{"compound": "ruthenium monosilicide", "space_group": "No. 221", "system": "vacancy-assisted Hf migration, substitutional on the Ru site, paired with V_Ru", "method": "optB86b-vdW on r2SCAN geometries", "remark": "not checked against measurements; may not be converged with the cell's size", "solute-vacancy binding energy (positive if they attract) [eV]": 0.28}
{"compound": "RuTi", "space_group": "Pm-3m", "system": "Be migration by the vacancy mechanism, on Ti's site, paired with a vacancy of Ti", "method": "r2SCAN", "remark": "not checked against measurements; may not be converged with the cell's size", "solute-vacancy binding energy (positive if they attract) [eV]": -0.27}